## LaAsO4 in I41/a
GW (G0W0@r2SCAN) results
theoretical minimum direct band gap: 7.11 eV
theoretical SOC-corrected band gap: 7.11 eV
theoretical minimum vertical band gap in the presence of SOC: 7.11 eV

## orthorhombic Si2N2O in Cmc21, vacancy-mediated As diffusion on the N sublattice, +1 charge state
r2SCAN results
remark: Of the many placings with an O atom on a site of N, only 15 close ones were among the starts; Another path has a saddle only 0.04 eV above this one's top, with an r2SCAN gap of just 0.7 eV
barrier to migration along the (1 0 0) plane: 5.12 eV
peak energy of the highest guest-atom jump: 4.29 eV
3D migration energy E_m (upper bound): 7.38 eV

## Tl2CoBr2F2 in C2/m
r2SCAN+U+rVV10 shifted to the HSE06 gap results
direct absorption edge (α = 1 μm⁻¹): 4.25 eV
theoretical absorption edge offset above E_g: 0.34 eV
direct absorption edge (α = 10 μm⁻¹): 4.85 eV
α_dir(589 nm): 0.00 per μm
ideal solar conversion efficiency of a 0.5 micron thick PV cell without phonon-assisted absorption: 0.0 %

## LaGaOS2 in Pbcm, O antisite on the S site, defect at 4d (0.34, 0.51, 0.25), synthesis conditions under which it forms most readily
r2SCAN with HSE06 band edges results
energy of defect formation with the Fermi level at the gap centre: 1.08 eV

## Cs4RuO5 in C2
r2SCAN shifted to the HSE06 gap results
birefringence (λ = 589 nm): 0.196

## Pb5Zr2Ti3O15 in Pmm2, holes
r2SCAN with spin–orbit coupling results
max. power factor/τ (T = 300 K): 6.2 ×10¹⁰ W/(m K² s)
max. power factor/τ (T = 600 K): 14 ×10¹⁰ W/(m K² s)
max. power factor/τ (T = 900 K): 28 ×10¹⁰ W/(m K² s)

## Mg2Ir3PtSi4 in P-4m2
r2SCAN results
Pt-site V_zz: 23.0 ×10²¹ V/m²
electric field gradient asymmetry η at the platinum nucleus: 0.00

## 1L-BiOCl on a Zn(0001) electrode
r2SCAN+rVV10 with HSE06 band edges results
remark: this method failed a lab check: a barrier's change between two contacts, against spectra
n-type Schottky barrier height: -0.344 eV